First-principles data

Formula; System; Theory; Remark; Bond length Ge-H [Å]; Shortest bond length Ge-Ge [Å]; Longest bond length Ge-Ge [Å]; Bond length Ge-C (to the adsorbate) [Å]
Ge(100)-(2×1) with every dimer capped by one OH and one H, the OH groups aligned on one side of the row; "surface Ge atom (bonded to H and 2 Ge, and to C of the adsorbate; 1.5 Å below the adsorbate-free surface's top heavy atom) beside reacted C2H4 (inserted into a surface Ge-Ge bond), at a coverage of 0.78/nm²"; r2SCAN+rVV10; other products may be lower; 1.54; 2.43; 2.45; 1.99